DFT results

According to DFT-PBEsol, PdSe6Br2 [P-1] has a calculated bandgap of 0.65 eV.
According to PBEsol+DMFT, VSnS3Se [P3m1] (on the lattice of VPtS3Se) has a calculated bandgap of 0.00 eV.
According to DFT-HSE06, Ba1 Ca1 Se4 Sr2 [Cmmm, No. 65] (biaxially strained by -1.5% in the (010) plane) has a calculated bandgap of 2.81 eV.
According to rVV10+SOC, S4 Se2 Ti1 V2 [P-3m1, No. 164] (in the unit cell of TiSn$_{2}$S$_{4}$Se$_{2}$) has a calculated bandgap of 0.00 eV.
According to DFT-r2SCAN, Ag2 O4 Si1 Zn1 [Pc, No. 7] (uniaxially strained by +1% along [001], zero transverse strain) has a calculated bandgap of 1.04 eV.
According to MS2, Pd1 Si2 Zr1 [R-3m, No. 166] has a calculated bandgap of 0.00 eV.
At the mBJ level, Rb1 Rh1 Se2 [R-3m, No. 166] shows a calculated bandgap of 1.48 eV.
According to DFT-PBEsol, Hg1 O8 W2 Zn3 [P1, No. 1] (uniaxially strained by -1.2% along [001]) has a calculated bandgap of 1.20 eV.
At the DFT-r2SCAN level, HfPdNi2Ge2 [P4mm] (+3% biaxial strain in the (001) plane, other dimensions held) shows a calculated bandgap of 0.00 eV.
At the DFT-HSE06 level, Ag1 Cu1 Ti4 [Cmmm, No. 65] shows a calculated bandgap of 0.00 eV.
At the DFT-PBEsol level, Co1 Mn1 Se4 Zn2 [P-42m, No. 111] (uniaxially strained by +1.5% along [001], zero transverse strain) (remark: doubtful) shows a calculated bandgap of 0.00 eV.
At the LDA+SOC level, In5 Ti3 [Pmmm, No. 47] shows a calculated bandgap of 0.00 eV.